First-principles data

We ran HSE06 on a neutral Ta vacancy (site 1 of 3) in a sheet of Ta3WSe8 (36-atom cell) and found that its vacuum work function is 5.6 eV. When an orthorhombic Pt3Ba2(110) slab (space group No. 64) (9.7 Å slab) is calculated with BEEF-vdW, the vacuum work function is 3.1 eV. When a tetragonal TaBa2S2Se2(100) slab (space group No. 139) (4.8 Å slab) is calculated with HSEsol, the vacuum work function is 2.8 eV. When a tetragonal AlCo2Ta2(100) slab (space group No. 127) (13.6 Å slab) is calculated with PBEsol, the vacuum work function is 4.3 eV. When the (100) surface of MnCoZn2 (space group I4/mmm) (3.6 Å film) is calculated with PBEsol+SOC, the vacuum work function is 4.2 eV. We ran AM05 on a hexagonal NbScN2(11-20) slab (space group No. 194) (7.6 Å slab) and found that its vacuum work function is 2.7 eV. When an orthorhombic NbRbS3(010) slab (space group No. 36) (18.2 Å slab) is calculated with optB88-vdW (remark: doubtful), the vacuum work function is 4.4 eV. We ran r2SCAN on a tetragonal AgCrTi2(110) slab (space group No. 123) (8.5 Å slab) and found that its vacuum work function is 4.2 eV. We ran HSE12 on a monoclinic AuAsTe(001) slab (space group No. 12) (19.7 Å slab) (remark: doubtful: this k-mesh is coarse for a metal) and found that its vacuum work function is 4.7 eV. When a two-dimensional crystal of rhombohedral Sn2Te3 (space group No. 166) (2L) is calculated with HSE06, the vacuum work function is 4.9 eV. We ran r²SCAN+rVV10 on the (100) surface of Y4InSe3 (space group I4/mmm) (11.6 Å film) and found that its vacuum work function is 3.3 eV. We ran LDA on a two-dimensional crystal of monoclinic Zr4Se3Te5 (space group No. 6) (1 monolayer) (remark: doubtful) and found that its vacuum work function is 5.0 eV. When the (110) surface of TiNiSb (space group F-43m) (10.4 Å film) is calculated with r2SCAN, the vacuum work function is 4.4 eV. When a tetragonal RhCaP(100) slab (space group No. 109) (8.2 Å slab) is calculated with r2SCAN, the vacuum work function is 3.2 eV. We ran r2SCAN on the (001) surface of tetragonal titanium aluminide (TiAl) (space group No. 141) (13.1 Å slab) and found that its vacuum work function is 4.2 eV. We ran BEEF-vdW on a monoclinic Sc6Ge2PTe3(010) slab (space group No. 12) (5.9 Å slab) and found that its vacuum work function is 4.2 eV.